Calculated properties

| formula | symmetry | method | plasma frequency [eV] | rms Fermi velocity [×10⁵ m/s] | resistivity times mean free path [×10⁻¹⁶ Ω m²] | lowest plasma frequency [eV] | highest plasma frequency [eV] | resistivity times mean free path along best axis [×10⁻¹⁶ Ω m²] |
|---|---|---|---|---|---|---|---|---|
| Ti6CuAl5 | Cmmm | DFT (r2SCAN) | 3.28 | 4.15 | 20.2 | 2.22 | 3.85 | 14.7 |
| Sc4Au2ZnGa | R-3m | DFT (r2SCAN) | 4.31 | 4.68 | 13.2 | 4.21 | 4.35 | 13.0 |
| monoclinic Bi3In2Au4 | C2/m | r2SCAN+rVV10 | 5.45 | 8.19 | 14.2 | 4.33 | 5.95 | 12.2 |
| monoclinic OsMo2Ta6 | C2/m | DFT (r2SCAN) | 5.38 | 6.52 | 11.6 | 4.47 | 5.84 | 10.1 |